Simulation summary

## Cd1 Hg3 Se3 Te1 (#8)
LAK results
remark: doubtful: it includes the strain energy of another functional's geometry
enthalpy of formation: -0.2 eV/atom

## C1 N2 Re9 (#189)
r2SCAN+rVV10 results
remark: doubtful: it includes the strain energy of another functional's geometry
enthalpy of formation: -0.1 eV/atom

## Al4Sb3As (R-3m)
DFT-r2SCAN results
enthalpy of formation: 0.0 eV/atom

## Hf4PtZn intermetallic (#65)
WC results
remark: doubtful: it includes the strain energy of another functional's geometry
enthalpy of formation: -0.5 eV/atom

## BaAuSn2Ge (barium gold tin germanide) (#107)
DFT-HSE06 results
enthalpy of formation: -0.5 eV/atom

## Cd2 Hg1 S3 Se1 Zn1 (#6)
DFT (LDA) results
remark: doubtful: it includes the strain energy of another functional's geometry
enthalpy of formation: -0.6 eV/atom

## VNbC2 (P-6m2)
MACE-MPA-0 (machine-learned potential) results
enthalpy of formation: -0.3 eV/atom

## MoPt2 intermetallic (#227)
r2SCAN-L results
enthalpy of formation: 0.2 eV/atom